Computed values

## wurtzite Al₀.₆₇Sc₀.₃₃N(0001) film sandwiched between two Mo(110) electrodes under short-circuit boundary conditions, 8 cation planes thick, ordered alloy with zigzag chains of the rarer cation, bcc Mo strained to fit the film, abrupt single-domain model, with 1 N removed and 1 O added for each outermost cation at its top interface, polarized away from the top interface
PBEsol on r2SCAN+rVV10 geometries results
remark: not checked against measurements; includes any change in the interface's reconstruction
energy of replacing N at the stoichiometric interface, relative to N₂ and O₂ at 0 K, uncorrected: -2.16 eV per N replaced